Computed values

r²SCAN predicts that GaIn7P2As6 (Pmm2) ((001)-plane biaxial strain: +2%, cell clamped out of plane) (remark: doubtful: the gap is so narrow that the bands may be crossed or inverted) has a computed lowest direct bandgap of 0.072 eV. PBE0 predicts that C26H8Br2F14N2O4 (P-1) (external pressure of 0.5 GPa) has a computed lowest direct bandgap of 3.246 eV. DD-r2SCANH gives Si2CN4 (Aea2) (under biaxial strain of -4.5% in the (010) plane) a computed lowest direct bandgap of 7.178 eV. N12-SX predicts that CdMgCs2P2 (P-4m2) has a computed lowest direct bandgap of 1.596 eV. r²SCAN predicts that Sc2Ca3O6 (I4/mmm) (cell parameters taken from Sr3Sc2O6) has a computed lowest direct bandgap of 3.085 eV. r2SCAN+rVV10 gives Ta7YO19 (P-6c2) (under biaxial strain of +1% in the (0001) plane) a computed lowest direct bandgap of 3.775 eV. TM gives C8H8O2Te2 (P-1) a computed lowest direct bandgap of 0.847 eV. HSE predicts that Hg3Pb2SSe4 (R3m) (remark: doubtful: the cells may differ in a second way, such as a distortion that only some of them made, so their differences needn't come from the stated change) has a computed lowest direct bandgap of 1.146 eV. TASK predicts that TlRbF2 (Amm2) has a computed lowest direct bandgap of 5.286 eV. HISS+SOC gives ScTaS4 (P2/m) a computed lowest direct bandgap of 1.157 eV. r2SCAN0 gives ZrPbAl2O6 (R3) a computed lowest direct bandgap of 5.743 eV and a median optical transition energy E_med of 10.34 eV. HSE gives TaCd2N3 (C2/m) (uniaxially strained by +2.4% along [100], zero transverse strain) a computed lowest direct bandgap of 2.203 eV, an E(ε) − E(0) of 7.024 meV atom⁻¹ and a σ_uniaxial (tensile > 0) of 7.297 GPa.